First-principles data

- orthorhombic indium gallium aluminum antimonide (In2GaAlSb4) [Amm2]: r2SCAN+D4 (remark: doubtful: it includes the strain energy of another functional's geometry) ΔE$_f$ -0.21 eV per atom
- Sb$_3$Al$_2$PAs$_4$ [R3m]: WC (remark: doubtful: it includes the strain energy of another functional's geometry) ΔE$_f$ 0.05 eV per atom
- Hg2SeS [Cmmm]: DFT (r2SCAN) ΔE$_f$ -0.21 eV per atom
- B1 GaSb: r2SCAN+rVV10 (remark: doubtful: it includes the strain energy of another functional's geometry) ΔE$_f$ 0.05 eV per atom [lab value: GaSb (F-43m): formation enthalpy -0.217 eV/atom (298 K)]
- La3InS [Pm-3m]: PET-OMat-S (machine-learned potential) ΔE$_f$ -0.96 eV per atom
- In2Ga3As3Bi2 [R3m]: r2SCAN+SOC ΔE$_f$ -0.18 eV per atom
- Mg$_5$Se$_2$Te$_3$ [R3m]: PET-MAD-S 1.6 (machine-learned potential) ΔE$_f$ -1.22 eV per atom
- CaC$_2$N$_2$S$_2$ [C2/c]: MACE-MPA-0+D3(BJ) (machine-learned potential) ΔE$_f$ -0.56 eV per atom
- ZrHfN$_2$ [P6$_3$/mmc]: DFT (r2SCAN) ΔE$_f$ -1.97 eV per atom
- ZnHgMg$_2$Cd$_2$S$_6$ [Cm]: DFT (r2SCAN) ΔE$_f$ -1.03 eV per atom
- In$_8$As$_7$Sb [P$\bar{4}$m2]: DFT (PBEsol) ΔE$_f$ -0.17 eV per atom
- TlRbO [R3m]: RPA@r2SCAN ΔE$_f$ -1.02 eV per atom